First-principles data

At the AM05 level, Hf2FeCu (P4/mmm) shows a formation energy of -0.22 eV atom⁻¹. According to HSE06 hybrid DFT, Ca2GaNbO6 (I4/m, #87) has a formation energy of -2.81 eV atom⁻¹. At the r2SCAN+D3(BJ)-ATM+SOC level, La3Pd4Hg4 (Immm, #71) (remark: doubtful: it includes the strain energy of another functional's geometry) shows a formation energy of -0.73 eV atom⁻¹. According to HSE06 hybrid DFT, Mo2CrTaN4 (P-3m1) has a formation energy of -0.43 eV atom⁻¹. According to BLYP, SrRhO3 (Imma, #74) (remark: doubtful: it includes the strain energy of another functional's geometry) has a formation energy of -1.88 eV atom⁻¹. According to GGA-PBEsol, L21 ZrNi2Sn has a formation energy of -0.57 eV atom⁻¹. At the MACE-MPA-0 (machine-learned potential) level, Ga2Ge2O7 (C2/c, #15) shows a formation energy of -1.89 eV atom⁻¹. At the SevenNet-0 (machine-learned potential) level, RbKNaAgF6 (F-43m, #216) shows a formation energy of -2.11 eV atom⁻¹. At the HSE06 hybrid DFT level, Ba2SiSSe3 (P21/m) shows a formation energy of -1.67 eV atom⁻¹. At the rev-vdW-DF2 level, CdI2-type stannic selenide shows a formation energy of -0.34 eV atom⁻¹. Experiment gives it a formation enthalpy of -124.7 kJ/mol (298 K). According to GGA-PBEsol, Ni8AuCuSn2 (P3m1, #156) has a formation energy of -0.07 eV atom⁻¹. At the PET-OMat-S (machine-learned potential) level, MgAu2In (Fm-3m, #225) shows a formation energy of -0.40 eV atom⁻¹.